Computed values

When the barium indium phosphide Ba3In2P4 [C2/c, #15] is calculated with HSE06 hybrid DFT, the magnetic moment per atom is 0.00 μB/atom.